Calculated properties

According to PET-OMAD-S (machine-learned potential), the (100) surface plane of GaCd$_{2}$AgS$_{4}$ [I$\bar{4}$2m, No. 121] (thickness t = 11.5 Å) has a surface energy of 0.65 J/m².